First-principles data

RPA@r²SCAN gives SiGeS2 [C2, #5] a ΔE_mix vs. Imma SiS and Imma GeS of -10.24 meV atom⁻¹.